Simulation summary

compound & symmetry & system & theory & result \\
\hline
V$_{5}$Cr & Cmmm & - & r2SCAN & average DOS within approximately ±0.4 eV of the Fermi level 1.357 states/eV per atom \\
AlPSiSe & P3m1 & - & MACE-MPA-0+D3(BJ) (machine-learned potential) & lowest Γ-point phonon frequency excluding acoustic modes (imaginary reported as negative) 73.50 cm-1 \\
MgCdZnTeSe$_{2}$ & C2 & - & PBEsol & bulk modulus 49 GPa \\
MoVN2 & P-6 & - & PBEsol & C$_{33}$ 877.2 GPa; C$_{44}$ 212.4 GPa; Poisson's ratio (Hill) 0.227; aggregate compressional wave velocity V$_{P}$ 9.375 km s⁻¹; v$_{t}$ (polycrystal) 5.572 km s⁻¹; θ$_{D}$ from the mean sound velocity 878.8 K \\
rhombohedral BiFeO3 & R3c & -1.5% uniaxial strain along [0001] & MACE-MPA-0 (machine-learned potential) & strain-induced change in total energy 1.060 meV atom⁻¹; σ (uniaxial, tension positive) -1.775 GPa \\
NaLi$_{4}$NBr$_{2}$ & R$\bar{3}$m & - & PBE0-1/3 & calculated min. direct gap 3.849 eV; polycrystalline shear modulus in the Voigt-Reuss-Hill approximation 21.70 GPa; polycrystalline Young's modulus (Hill) 53.93 GPa; C$_{11}$ 64.84 GPa; C$_{12}$ 25.37 GPa; C$_{13}$ 16.91 GPa \\
Sr$_{2}$PtAl & R3m & -2% strain applied along the [11$\bar{2}$0] axis & HSE06 & volume per atom 34.1 Å3/atom \\
Mg$_{4}$PbSiO$_{8}$ & P3m1 & - & LDA & formation energy -2.69 eV/atom \\